DFT results

Task: estimate the r²SCAN result for Hf2TiN (Cmmm).
Answer: ρ 10.61 g/cm^3, mean nearest-neighbour (NN) spacing 2.178 Å, lattice parameter a 4.572 Å, b 9.165 Å, cell length c 3.128 Å and Ti-site bond length averaged over the 2 nearest neighbours 2.286 Å

Q: What does MACE-MPA-0+D3(BJ) (machine-learned potential) give for beta-Cu₂HgI₄ (+3% uniaxial strain along [001])?
A: The lowest q = 0 optical phonon frequency ν_opt (minus sign if imaginary) is 31.55 cm⁻¹.

Task: estimate the rVV10 result for HfSnS₄ (No. 164) (1 + 1 superlattice) (remark: doubtful: two programs disagree under rVV10).
Answer: lattice thermal conductivity in the c direction at room temperature 1.480 W/mK

Q: What does PET-MAD-S 1.6 (machine-learned potential) give for Nb₆IrSn (No. 200)?
A: The compression modulus is 151 GPa.